Simulation summary

Cr2O3F (space group P1) by r2SCAN+U → formation energy -2.35 eV/atom
Ta5C4 (space group P-3m1) by r2SCAN+rVV10 → volume 11.9 Å³/atom
strontium lutetium oxide (space group Pnma, orthorhombic) by HSE06 → net magnetic moment 0.00 μB/atom
VNbO₅ (space group P4/n, tetragonal) by r2SCAN → volume 13.2 Å³/atom
iron hemiboride (space group Pnnm, orthorhombic) by PBE → density 6.76 g/cm³, energy above competing phases 262 meV/atom, cohesive energy 5.41 eV/atom, states at Fermi level 0.63 per eV per atom; vs experiment: Fe2B (I4/mcm): density 7.34 g/cm³ (298 K)
FeHfNaH₆ (space group F4̄3m, cubic) by PBE → density 6.37 g/cm³, cohesive energy 3.13 eV/atom, states at Fermi level 0.23 per eV per atom
TaSr₂O₃N (space group I4mm, tetragonal) by r2SCANh → volume 14.7 Å³/atom
IrMo₂B₂ (space group Pnnm, orthorhombic) by PBE → bulk modulus 308 GPa
PtTaSi (space group P6̄2m, hexagonal) by PBE → volume 15.4 Å³/atom
IrTiGe (space group P6₃/mmc, hexagonal) by PBE → volume 15.1 Å³/atom
RhGe₃P₃ (space group Cm, monoclinic), start: r²SCAN by GW (G0W0@r2SCAN) → calculated band gap 1.34 eV
Cs2LiPO4 (space group Cmc21) by HSE06 → calculated least direct gap 6.29 eV